Relaxed structures from a DFT study of La on Al's site in a stack of amorphous Al2O3 between Ru(0001) electrodes

They can include metastable forms and reference structures, such as a clean host or a free molecule. Learned potentials proposed many of the starting structures, and made any amorphous part.

A periodic cell (Al55LaO84Ru75), relaxed in HSE06:
215
Lattice="9.7515 0 0 0.3751 9.7442 0 0.039 -0.5959 27.3026" pbc="T T T"
Ru 4.77 5.508 0.026
Ru 7.516 6.252 0.022
Ru 2.97 7.539 0.035
Ru 8.222 8.859 0.017
Ru 3.341 0.397 0.073
Ru 5.983 1.008 0.103
Ru 8.561 1.692 0.057
Ru 1.466 2.331 0.091
Ru 4.008 2.927 0.068
Ru 9.356 4.232 0.051
Ru 2.157 4.989 0.093
Ru 0.345 6.8 0.068
Ru 5.519 8.219 0.075
Ru 6.331 5.147 2.038
Ru 7.463 0.583 2.092
Ru 0.32 1.226 2.077
Ru 2.949 1.902 2.142
Ru 5.569 2.568 2.096
Ru 8.194 3.188 2.056
Ru 1.045 3.827 2.149
Ru 3.694 4.478 2.109
Ru 8.954 5.788 2.092
Ru 1.822 6.454 2.087
Ru 4.441 7.069 2.078
Ru 7.08 7.737 2.056
Ru 9.71 8.377 2.077
Ru 2.561 9.046 2.065
Ru 5.198 9.68 2.08
Ru 3.313 0.374 4.2
Ru 5.961 1.042 4.202
Ru 8.588 1.68 4.201
Ru 1.458 2.308 4.246
Ru 4.082 2.981 4.211
Ru 6.705 3.631 4.191
Ru 9.308 4.284 4.222
Ru 2.199 4.919 4.217
Ru 4.841 5.583 4.201
Ru 7.452 6.222 4.217
Ru 0.299 6.874 4.21
Ru 2.963 7.536 4.18
Ru 5.576 8.169 4.195
Ru 8.22 8.823 4.199
Ru 1.073 9.479 4.228
Ru 4.818 -0.056 6.269
Ru 7.446 0.613 6.324
Ru 5.601 2.542 6.313
Ru 3.689 4.502 6.329
Ru 6.326 5.124 6.311
Ru 8.958 5.781 6.34
Ru 1.807 6.443 6.293
Ru 4.447 7.076 6.33
Ru 7.065 7.715 6.346
Ru 9.715 8.376 6.346
Ru 0.31 1.24 6.356
Ru 2.949 1.874 6.381
Ru 8.212 3.186 6.356
Ru 1.063 3.842 6.361
Ru 2.567 9.043 6.352
Ru 5.91 0.992 8.328
Ru 4.073 3.004 8.339
Ru 6.667 3.613 8.345
Ru 4.823 5.619 8.344
Ru 2.899 7.468 8.343
Ru 8.221 8.795 8.342
Ru 3.305 0.347 8.387
Ru 8.565 1.614 8.398
Ru 1.478 2.283 8.407
Ru 9.344 4.325 8.409
Ru 2.237 4.938 8.388
Ru 7.463 6.252 8.371
Ru 0.319 6.872 8.388
Ru 5.557 8.144 8.359
Ru 1.128 9.455 8.368
O 4.843 -0.092 9.727
O 6.263 3.454 10.24
O 8.549 1.243 10.461
Al 2.615 3.98 10.68
Al 7.873 7.284 10.771
O 1.503 2.534 11.094
O 8.984 4.228 11.07
Al 9.495 2.502 11.167
O 7.308 8.903 11.169
Al 7.185 4.457 11.264
Al 5.132 -0.108 11.522
O 6.723 6.121 11.611
O 3.967 3.584 11.848
O 3.481 0.52 11.896
Al 7.714 0.588 11.944
O 1.9 5.106 11.996
O 9.177 6.868 12.146
Al 9.912 5.246 12.218
O 6.048 1.25 12.285
Al 2.266 1.598 12.449
O 5.079 8.179 12.411
La 2.817 8.212 12.537
Al 5.373 2.841 12.706
O 8.86 2.017 12.785
O 6.886 3.753 12.873
O 1.151 0.352 12.97
Al 5.769 6.704 12.995
Al 3.149 4.441 13.298
O 8.717 9.303 13.337
O 4.18 6.017 13.421
O 2.356 2.787 13.726
O 9.449 4.523 13.781
Al 8.707 7.613 13.761
Al 9.506 0.707 14.026
Al 8.127 3.263 14.161
O 7.042 7.118 14.233
O 4.722 3.38 14.324
O 2.322 5.144 14.756
O 10.053 7.039 14.821
O 3.011 8.072 14.997
O 8.451 1.705 15.137
Al 0.604 5.249 15.145
O 3.749 0.831 15.251
Al 3.275 2.469 15.255
Al 3.546 6.335 15.301
O 0.438 -0.1 15.507
O 7.268 4.047 15.562
O 5.214 5.939 15.797
Al 5.503 4.148 15.896
Al 6.593 7.303 15.999
Al 1.302 7.965 16.065
Al 3.826 9.228 16.186
O 1.815 2.361 16.442
O 7.887 8.654 16.398
Al 7.71 0.71 16.492
O 3.95 3.53 16.625
O 9.681 4.772 16.594
Al 0.853 0.986 16.825
O 2.501 6.657 16.812
O 5.223 8.325 16.814
O 6.236 1.46 16.89
Al 8.055 4.584 17.147
O 7.46 6.351 17.331
O 2.057 -0.267 17.485
O 0.407 7.968 17.653
O 9.075 1.177 17.759
Al 2.671 3.069 17.836
O 6.179 4.024 17.796
Al 8.467 7.668 18.073
Al 5.619 2.312 18.208
Al 2.988 6.227 18.405
Al 5.573 7.948 18.504
O 4.733 6.378 18.636
O 3.89 1.959 18.675
O 8.615 3.948 18.832
O 2.566 4.611 18.864
Al 1.477 8.671 18.893
O 1.235 2.555 19.037
O 7.18 8.574 18.979
Al 9.208 2.26 19.219
Al 5.66 5.014 19.175
O 6.653 1.664 19.614
O 2.554 7.452 19.581
O 9.025 6.806 19.769
O 4.899 8.945 19.761
O 10.099 9.153 20.136
O 5.066 3.79 20.215
Al 1.66 3.855 20.176
Al 8.512 5.13 20.238
O 6.757 5.846 20.233
Al 6.148 0.006 20.258
Al 3.449 1.483 20.306
O 2.3 0.182 20.594
Al 3.57 8.266 20.849
Al 6.27 2.843 20.95
O 9.422 1.813 21.053
Al 8.933 8.074 21.062
O 2.716 2.89 21.196
O 7.791 3.788 21.203
O 0.532 4.758 21.184
O 4.878 1.061 21.306
O 7.299 -0.431 21.545
Al 0.736 0.379 21.553
Al 6.319 6.25 21.892
O 4.911 7.344 21.861
O 7.975 6.802 22.334
Al 8.437 2.611 22.382
O 2.604 8.015 22.355
O 6.508 2.398 22.644
O 9.911 8.811 22.581
Al 2.653 2.734 22.929
Al 0.604 4.807 22.975
Al 5.029 0.952 23.079
O 1.643 1.299 23.076
O 5.958 5.09 23.182
Al 7.961 -0.164 23.323
Al 4.134 7.752 23.456
O 4.222 2.45 23.618
O 9.122 3.764 23.591
O 2.152 4.256 23.619
O 3.777 -0.207 23.739
O 8.658 1.397 23.724
Al 1.465 7.773 23.689
O 0.413 6.351 23.765
O 6.294 0.185 23.933
Al 5.672 3.462 23.917
Al 8.476 6.721 24.047
O 2.979 6.777 24.445
Al 2.28 0.412 24.494
O 5.608 7.45 24.494
O 8.295 8.33 24.694
Al 5.947 5.796 24.922
Al 8.556 2.69 25.017
O 1.519 8.948 25.006
Al 2.892 5.127 25.079
O 6.817 3.064 25.19
O 4.644 4.616 25.167
O 7.663 5.737 25.208
Al 6.581 8.778 25.232
O 2.837 1.316 25.889
Ru 6.742 3.013 27.297
Ru 1.131 8.859 27.274

A periodic cell (Al55LaO84Ru75), relaxed in HSE06:
215
Lattice="9.7515 0 0 0.3751 9.7442 0 0.039 -0.5959 27.3026" pbc="T T T"
Ru 6.722 3.622 0.006
Ru 4.793 5.523 0.032
Ru 7.53 6.261 0.027
Ru 8.241 8.87 0.03
Ru 3.364 0.408 0.083
Ru 6 1.016 0.112
Ru 8.589 1.697 0.07
Ru 1.489 2.342 0.098
Ru 4.029 2.938 0.079
Ru 9.373 4.242 0.059
Ru 2.179 5 0.106
Ru 0.368 6.816 0.079
Ru 2.992 7.549 0.054
Ru 5.546 8.229 0.092
Ru 6.35 5.159 2.049
Ru 7.484 0.593 2.102
Ru 0.343 1.237 2.087
Ru 5.587 2.577 2.108
Ru 8.216 3.201 2.066
Ru 3.717 4.488 2.124
Ru 8.976 5.799 2.1
Ru 1.843 6.467 2.102
Ru 4.463 7.081 2.092
Ru 7.103 7.75 2.071
Ru 9.73 8.39 2.087
Ru 2.582 9.057 2.079
Ru 5.218 9.694 2.096
Ru 2.973 1.915 2.151
Ru 1.067 3.839 2.158
Ru 3.332 0.392 4.225
Ru 5.987 1.054 4.217
Ru 8.615 1.683 4.21
Ru 4.099 2.984 4.234
Ru 6.727 3.642 4.199
Ru 9.337 4.293 4.229
Ru 2.22 4.928 4.235
Ru 4.86 5.596 4.207
Ru 7.478 6.235 4.223
Ru 0.321 6.887 4.223
Ru 2.989 7.557 4.204
Ru 5.595 8.178 4.212
Ru 8.239 8.837 4.214
Ru 1.096 9.494 4.241
Ru 1.486 2.331 4.259
Ru 4.834 -0.047 6.304
Ru 7.466 0.62 6.34
Ru 5.632 2.556 6.315
Ru 6.35 5.143 6.307
Ru 8.983 5.795 6.347
Ru 1.839 6.462 6.305
Ru 4.472 7.084 6.339
Ru 0.343 1.263 6.367
Ru 2.965 1.896 6.41
Ru 8.24 3.201 6.355
Ru 1.093 3.852 6.384
Ru 3.715 4.515 6.351
Ru 7.088 7.729 6.357
Ru 9.737 8.387 6.365
Ru 2.584 9.056 6.365
Ru 5.91 0.995 8.341
Ru 6.699 3.641 8.343
Ru 8.248 8.805 8.346
Ru 3.376 0.334 8.389
Ru 8.607 1.603 8.394
Ru 4.141 3.031 8.357
Ru 9.359 4.34 8.412
Ru 2.281 4.969 8.401
Ru 4.846 5.617 8.357
Ru 7.498 6.224 8.376
Ru 0.345 6.892 8.396
Ru 2.937 7.492 8.378
Ru 5.557 8.205 8.375
Ru 1.115 9.457 8.381
Ru 1.482 2.361 8.456
O 4.846 -0.042 9.833
O 6.187 3.34 10.194
O 8.704 1.068 10.427
O 1.512 2.563 10.675
Al 2.675 3.914 10.68
Al 7.825 7.104 10.735
Al 9.612 2.378 11.133
O 8.907 4.069 11.082
O 7.317 8.713 11.226
Al 7.084 4.294 11.306
Al 5.239 -0.108 11.587
O 6.65 5.995 11.64
O 4.025 3.718 11.846
Al 7.875 0.391 11.868
O 1.86 5.079 12.015
O 9.156 6.714 12.111
Al 9.85 5.081 12.191
O 4.034 1.113 12.27
O 6.355 1.121 12.294
La 2.599 7.706 12.293
O 4.852 8.184 12.299
Al 5.241 2.547 12.63
O 9.09 1.892 12.768
O 6.805 3.536 12.87
Al 5.679 6.743 12.923
O 1.401 0.044 13.008
O 8.919 9.156 13.239
Al 3.162 4.357 13.296
Al 2.725 1.105 13.356
O 4.102 6.032 13.402
Al 8.689 7.5 13.689
O 2.274 2.746 13.775
O 9.411 4.425 13.778
Al 9.603 0.606 13.975
Al 8.088 3.132 14.104
O 6.97 7.176 14.159
O 4.646 3.329 14.35
O 2.324 5.064 14.777
O 10.023 6.957 14.788
O 2.956 8.015 14.96
O 3.437 0.845 15.056
O 8.393 1.575 15.059
Al 0.581 5.159 15.118
Al 3.192 2.626 15.347
Al 3.52 6.309 15.297
O 0.484 -0.114 15.5
O 7.279 3.99 15.503
O 5.205 5.927 15.754
Al 5.518 4.121 15.866
Al 6.561 7.311 15.95
Al 1.258 7.905 16.019
Al 3.706 9.21 16.111
O 7.822 8.67 16.372
Al 7.618 0.727 16.474
O 1.787 2.367 16.503
O 9.683 4.732 16.594
O 3.937 3.559 16.701
O 5.15 8.378 16.735
Al 0.802 0.981 16.839
O 2.477 6.632 16.812
O 6.151 1.5 16.922
Al 8.042 4.561 17.101
O 7.457 6.347 17.263
O 2.042 -0.255 17.482
O 0.369 7.963 17.613
O 9.017 1.19 17.731
O 6.22 4.069 17.694
Al 2.635 3.055 17.911
Al 8.426 7.658 18.047
Al 5.588 2.395 18.283
Al 2.978 6.204 18.404
Al 5.492 8.02 18.442
O 4.732 6.401 18.592
O 3.84 1.9 18.665
O 8.574 3.955 18.828
O 2.55 4.604 18.912
Al 1.445 8.642 18.861
O 7.122 8.559 18.932
O 1.175 2.552 19.066
Al 5.72 5.053 19.078
Al 9.121 2.247 19.232
O 6.748 1.629 19.6
O 2.544 7.451 19.557
O 8.989 6.808 19.749
O 4.863 8.98 19.746
O 5.174 3.651 19.938
O 10.093 9.146 20.116
Al 6.159 -0.008 20.234
Al 1.625 3.834 20.209
Al 8.496 5.125 20.243
Al 3.446 1.446 20.307
O 6.728 5.818 20.251
O 2.293 0.175 20.64
Al 3.547 8.259 20.846
Al 6.295 2.802 20.929
O 9.399 1.8 21.068
Al 8.938 8.061 21.065
O 2.75 2.894 21.188
O 7.789 3.775 21.205
O 0.512 4.761 21.202
O 4.918 1.095 21.275
O 7.286 -0.463 21.531
Al 0.718 0.38 21.559
O 4.902 7.352 21.829
Al 6.314 6.268 21.904
O 7.988 6.782 22.325
O 2.59 7.97 22.346
Al 8.431 2.611 22.402
O 6.5 2.404 22.642
O 9.906 8.809 22.57
Al 2.653 2.737 22.928
Al 0.596 4.806 22.997
Al 5.037 0.96 23.065
O 1.632 1.314 23.079
O 5.937 5.089 23.169
Al 7.955 -0.171 23.324
Al 4.129 7.749 23.436
O 4.224 2.45 23.609
O 9.119 3.758 23.607
O 2.154 4.261 23.615
O 3.766 -0.202 23.691
O 8.648 1.389 23.73
Al 1.472 7.762 23.701
O 0.409 6.351 23.782
O 6.288 0.183 23.929
Al 5.67 3.468 23.928
Al 8.469 6.715 24.051
O 5.626 7.452 24.426
Al 2.286 0.42 24.49
O 2.99 6.777 24.45
O 8.29 8.327 24.684
Al 5.931 5.813 24.932
Al 8.553 2.675 25.038
O 1.528 8.953 24.997
Al 2.893 5.128 25.091
O 6.816 3.056 25.194
O 4.645 4.612 25.167
O 7.649 5.731 25.202
Al 6.572 8.767 25.231
O 2.856 1.314 25.888
Ru 1.144 8.869 27.286
